First-principles data

[r2SCAN meta-GGA] ZrSn3S8 (R-3m): E_form = -0.79 eV per atom
[r2SCAN meta-GGA] CaRuS6Sr2 (I4/m): E_form = -1.42 eV per atom
[r²SCAN+D3(BJ)-ATM] Ca2F6Hg (Immm): E_form = -3.39 eV per atom
[SevenNet-l3i5 (machine-learned potential)] CrPb2 (P6222) (remark: not the ground state): E_form = 0.47 eV per atom
[DFT (PBEsol)] Cl6INa (R-3): E_form = -0.64 eV per atom
[r2SCAN meta-GGA] BeTe3Zn2 (Imm2): E_form = -0.52 eV per atom
[DFT-LDA] N3VW2 (P-62c): E_form = -0.97 eV per atom
[r2SCAN meta-GGA] InNaTe2 (C2): E_form = -0.73 eV per atom
[HSE06 hybrid DFT] Cu3Si (Cmmm) (remark: doubtful: it includes the strain energy of another functional's geometry): E_form = 0.03 eV per atom; vs measured: Cu3Si (phase not stated): formation enthalpy = -13.6 kJ/mol
[DFT (PBEsol)] S4SrW (I41/a): E_form = -0.97 eV per atom
[SG4] RbSe2Y (R3m): E_form = -1.69 eV per atom
[r²SCAN+SOC] MoRh2Zn (Pmmm): E_form = -0.26 eV per atom